{"formula": "tetragonal V4Ni5", "sg": "I4/mmm", "xc": "DFT-r2SCAN", "mean Bader effective charge Q_B of V [e]": 0.70, "mean Bader effective charge Q_B of Ni [e]": -0.56}
{"formula": "orthorhombic CaLaPdZn", "sg": "Amm2", "xc": "DFT-r2SCAN", "mean Bader effective charge Q_B of Ca [e]": 1.32, "mean Bader effective charge Q_B of La [e]": 1.28, "mean Bader effective charge Q_B of Pd [e]": -1.60, "mean Bader effective charge Q_B of Zn [e]": -1.00}
{"formula": "monoclinic RbNpVO6", "sg": "C2", "xc": "r2SCAN+U", "mean Bader effective charge Q_B of Rb [e]": 0.91, "mean Bader effective charge Q_B of Np [e]": 2.88, "mean Bader effective charge Q_B of V [e]": 2.27, "mean Bader effective charge Q_B of O [e]": -1.01}
{"formula": "monoclinic AgMg2WO6", "sg": "P21/c", "xc": "DFT-r2SCAN", "mean Bader effective charge Q_B of Ag [e]": 1.03, "mean Bader effective charge Q_B of Mg [e]": 1.77, "mean Bader effective charge Q_B of W [e]": 3.16, "mean Bader effective charge Q_B of O [e]": -1.29}
{"formula": "Li6NI2Br", "sg": "I4/m", "xc": "DFT-r2SCAN", "mean Bader effective charge Q_B of Li [e]": 0.89, "mean Bader effective charge Q_B of N [e]": -2.49, "mean Bader effective charge Q_B of I [e]": -0.95, "mean Bader effective charge Q_B of Br [e]": -0.95}
{"formula": "trigonal BaHgSbH", "sg": "P3m1", "xc": "r2SCAN+rVV10", "mean Bader effective charge Q_B of Ba [e]": 1.38, "mean Bader effective charge Q_B of Hg [e]": -0.27, "mean Bader effective charge Q_B of Sb [e]": -0.65, "mean Bader effective charge Q_B of H [e]": -0.46}
{"formula": "orthorhombic CaRh3Sn6", "sg": "Cmcm", "xc": "DFT-r2SCAN", "mean Bader effective charge Q_B of Ca [e]": 1.41, "mean Bader effective charge Q_B of Rh [e]": -0.83, "mean Bader effective charge Q_B of Sn [e]": 0.18}
{"formula": "tetragonal VGaAl2", "sg": "I-4m2", "xc": "DFT-r2SCAN", "mean Bader effective charge Q_B of V [e]": 0.24, "mean Bader effective charge Q_B of Ga [e]": -1.35, "mean Bader effective charge Q_B of Al [e]": 0.55}